Formula & Symmetry & Method & Result \\
\hline
Ca$_3$Ga$_3$N$_5$ & #2 & HSE06 & calculated minimum direct energy gap 2.92 eV \\
Na$_3$OI & #221 & r2SCAN & bulk modulus B$_0$ 34 GPa \\